First-principles data

crystal; space group; case; theory; remark; result
low-cristobalite SiO2(101) (single-silanol coverage: 4.9 nm⁻²); -; "band of the O-H stretch of weakly hydrogen-bonded OH bonded to Si (the higher in wavenumber of 2 such; 2 modes per cell) at the reacting site before the step Hf-O-H* + HfCl4 → Hf-O-HfCl3* + HCl (earlier: HfCl4 binds at O-H and loses Cl as HCl, then H2O replaces the grafted group's Cl with OH, releasing HCl (three times)), computational cell 1.6 nm² in area"; DFT (PBEsol); not checked against measurements; out-of-plane IR intensity per cell 13 km/mol
bare iridium (111) substrate; -; band of the scissor of CH2 bonded to two C (2 modes per cell) at the reacting site after the step Ru(EtCp)2 → C14H17Ru* + H* (Ru(EtCp)2 dissociates at a C-H bond of an ethyl's CH3), computational cell 1.0 nm² in area; rev-vdW-DF2; "not checked against measurements; the product may have lower forms"; out-of-plane IR intensity per cell 1.4 km/mol
a-SnO2; -; reaction Sn-O + NH3 → Sn-NH2 + H-O of one molecule with one Sn-O bond, one scissile bond of 2.05 Å selected for a low-lying transition state, with 5 O around the target Sn and 3 Sn around the leaving O, whose other bonds are at 106° and 126° to it; PBE0-D3(BJ) on r2SCAN+rVV10 geometries; "barely checked against measurements; a learned potential made the glass; other bonds change too; probably about 0.2 eV too low, to judge by coupled cluster on molecules; the search is unsure in glasses with a metal; includes the molecule's move from another atom, where it may react more easily; the attacked bond doesn't fully break"; Ea (from the molecule's lowest state next to the bond) 0.51 eV
the reaction Al(CH3)2* + RuF5* → Al(CH3)2F* + RuF4* on Al/Ru-terminated RuAl(110); -; -; optB88-vdW//rev-vdW-DF2; the same calculation in rev-vdW-DF2 missed its lab check; activation energy relative to the separately adsorbed reactants 0.25 eV
MgO; -; N(O)–Ga(Mg) center, charge -1, spin 1/2, about C4v symmetry, nucleus: Mg with 1 N at 2.08 Å and 5 O at 2.12 to 2.13 Å, 3.98 Å from the atom with the most spin; r2SCAN on HSE06 geometries; "this charge is never the stable one; the isotropic part lacks core polarization"; "²⁵Mg isotropic hyperfine coupling constant -8.24 MHz; axial component b of the ²⁵Mg hyperfine tensor (A∥ = A_iso + 2b) -0.34 MHz"
amorphous 10:1:1 indium-gallium-zinc oxide; -; "In atom (bonded to 5 O; 3.06 Å from the defect) at an O vacancy (charge +2; the missing O was bonded to 4 In; nearest metals In at 2.3 Å, In at 2.5 Å, In at 2.5 Å, In at 3.1 Å and In at 3.6 Å)"; LAK on r2SCAN geometries; "such values missed their lab check, which had only other elements; a learned potential made the glass"; ¹¹⁵In NQCC (C_Q) -330 MHz
bare tetragonal W2N(001), of the β-Mo2N type; -; recoil ejection of N from the surface, outward normal impulse on an outermost nitrogen atom bound to the surface via 5 tungsten neighbors, recoil energy 8.519 eV, one trajectory in a 1.46 nm² simulation cell at 0 K; r2SCAN molecular dynamics; -; "magnetic moment from the spin density inside the N's atomic spheres at a simulation time of 5.07 fs 0.00 μB; magnetic moment from the spin density inside the N's atomic spheres at a simulation time of 10.66 fs 0.00 μB; magnetic moment from the spin density inside the N's atomic spheres at a simulation time of 16.23 fs 0.00 μB; magnetic moment from the spin density inside the N's atomic spheres at a simulation time of 25.42 fs 1.30 μB; magnetic moment from the spin density inside the N's atomic spheres at a simulation time of 39.46 fs 1.68 μB; magnetic moment from the spin density inside the N's atomic spheres at a simulation time of 59.11 fs 1.83 μB"
bixbyite In2O3; Ia-3; Be on In's site, C2-symmetric In site, charge +3, Be relaxed off the site, no free-carrier scattering, 1e20 defects/cm³; r2SCAN + T-matrix and Boltzmann transport; "this method missed its lab check on dopants that give free carriers; the defect's scattering is probably a little low"; "defect contribution to the mean phonon scattering rate at 0.5 THz 0.16 ns⁻¹; defect contribution to the mean phonon scattering rate at 1 THz 2.4 ns⁻¹; defect contribution to the mean phonon scattering rate at 1.5 THz 12 ns⁻¹; defect contribution to the mean phonon scattering rate at 2 THz 45 ns⁻¹; defect contribution to the mean phonon scattering rate at 3 THz 130 ns⁻¹; defect contribution to the mean phonon scattering rate at 4 THz 130 ns⁻¹"
Ni diffusion in Rh (bulk); -; -; DFT (PBEsol); the same calculation in r2SCAN missed its lab check; "E(substitutional Ni) − E(most stable Ni state there) 0.00 eV; E(Ni_Rh + V_Rh pair) − E(most stable Ni state there) 2.03 eV"
wurtzite InN; P63mc; Nb on In's site, with chemical potentials relative to the elements of -2.58 eV for Nb and 0 eV for In; r2SCAN with HSE06 band edges + a hydrogenic model with r2SCAN's band mass; "an unsure finite-size correction; not checked against measurements"; "ΔEf(q = +1) with the Fermi energy at the VBM -2.02 eV; ΔEf(q = 0) with the Fermi energy at the VBM -1.35 eV"
perovskite BaTiO3 with 1 Sc for Ti and 1 F for O in 8 formula units; -; lowest arrangement found, stress-free, space group Cm, pseudocubic axes a ≤ b ≤ c, single domain at 0 K and fixed strain; DFT-LDA; "the same calculation in r2SCAN+rVV10 missed its lab check; the cell is polar, so this may be a frozen ferroelectric's response"; "isotropic average of the static dielectric tensor 73.1; static k-value in the a direction 89.9; total (electronic + ionic) dielectric constant along b 89.9; c-axis static κ 39.6"
monoclinic HfO2; P21/c; S(O)–F(O) center, charge 0, spin 1/2, on the O site with 3 Hf at a mean 2.08 Å and the O site with 3 Hf at a mean 2.08 Å, about C1 symmetry, nucleus: Hf with 7 O at 2.04 to 2.27 Å, 5.61 Å from the atom with the most spin; HSE06 hybrid DFT; "hardly checked against measurements for such a metal; this charge is never the stable one; the orbital term is left out, and may be large; the isotropic part lacks core polarization"; "¹⁷⁷Hf isotropic hyperfine parameter a_iso 10.0 MHz; dipolar ¹⁷⁷Hf hyperfine coupling constant T (A∥ = a_iso + 2T) -0.27 MHz"
formation of SiBr2* and H* from adsorbed SiHBr2 on (010)-oriented ScSi with Sc/Si surface termination (Miller indices for c < a < b); -; -; optB88-vdW//rev-vdW-DF2; "the same calculation in rev-vdW-DF2 missed its lab check; an adsorbate has partly split; only an estimate, as no saddle converged"; barrier height from the adsorbed reactant to the transition state 0.17 eV
SnS-type monolayer of Sn2SeTe (Sn and Se above, Sn and Te below); -; optimized from a polar starting geometry; DFT (PBEsol); not checked against measurements; "absolute VBM position (referenced to the vacuum above) -4.047 eV; CBM vs. vacuum (top surface) -3.518 eV"
rhombohedral AlF3; -; K(i) center; r2SCAN meta-GGA; -; net atomic charge of K from Bader analysis, defect charge state +1 0.85 e
chlorine substituting for oxygen in amorphous indium zinc oxide with In:Zn = 1:5; -; averaged over sites, EF = CBM, ½Cl2 and ½O2 references; HSE06 (relaxed in HSE06); "a learned potential made the glass; not checked against measurements; some sites trap no further electrons"; formation energy in charge state +1 1.09 eV